First-principles data

| Formula | Symmetry | System | Functional | Remark | Substitutional energy [eV] |
|---|---|---|---|---|---|
| intermetallic WPd4Au | Pmmm, #47 | Li_Pd (next to 4 Au, 7 Pd and 1 W), sublattice concentration 1/24 | SevenNet-l3i5 (machine-learned potential) | - | -1.0 |
| Y4ScAs5 (yttrium scandium arsenide) | I4/m, #87 | Ca_Sc, sublattice concentration 1/4 | r²SCAN+SOC | doubtful: it includes the strain energy of another functional's geometry | 0.6 |
| In3Ga3P5As | Pm, #6 | Sn_Ga (site 1 of 3), sublattice concentration 1/6 | r²SCAN+SOC | doubtful | 1.5 |
| tribarium silicate (Ba3SiO5) | I4/mcm, #140 | Cs_Ba (8-fold site), sublattice concentration 1/12 | MACE-MPA-0 (machine-learned potential) | - | 3.3 |
| Fe2PtNiN (iron platinum nickel nitride) | P4/mmm, #123 | Ru_Fe, sublattice concentration 1/12 | BEEF-vdW | doubtful: it includes the strain energy of another functional's geometry | 1.2 |
| Ag3SbF12 | P-1, #2 | O_F (site 2 of 6), sublattice concentration 1/24 | r²SCAN+rVV10 | - | 2.4 |
| 2H-molybdenum ditelluride | P63/mmc, #194 | Pb_Mo, sublattice concentration 1/8 | LDA | doubtful: it includes the strain energy of another functional's geometry | 3.5 |
| bismuth orthoborate (BiBO3) | P21/c, #14 | Se_O (site 1 of 3), sublattice concentration 1/24 | LDA | doubtful: it includes the strain energy of another functional's geometry | 4.8 |
| Ca2Pt3Sn | R-3m | Au substituting for Pt, 1 in 12 | PBEsol | - | 0.6 |
| SnS2 | R-3m | Cr substituting for Sn (site 1 of 2), 1 in 12 | r²SCAN+rVV10 | - | -0.1 |
| MgSc2TaN4 (magnesium scandium tantalum nitride) | P2/m, #10 | W_Ta, sublattice concentration 1/4 | PET-MAD-S 1.6 (machine-learned potential) | - | 2.3 |
| Ru2Co | P-3m1 | Pd substituting for Ru, 1 in 18 | PBEsol | doubtful | 0.1 |
| Mg4Rh7As6 (magnesium rhodium arsenide) | Im-3m, #229 | Zn_Mg, sublattice concentration 1/8 | optB88-vdW | doubtful: it includes the strain energy of another functional's geometry | 1.3 |
| intermetallic Mn2CoAl | F-43m, #216 | Li_Mn (next to 4 Co and 4 Mn), sublattice concentration 1/16 | r²SCAN | doubtful | 0.4 |
| Pd3B | Pnma | Au substituting for Pd (14-fold site), 1 in 24 | LDA | doubtful: it includes the strain energy of another functional's geometry | 0.5 |
| In6P5As | Pm, #6 | Sn_As, sublattice concentration 1/4 | HSE06 | doubtful: it includes the strain energy of another functional's geometry | 2.1 |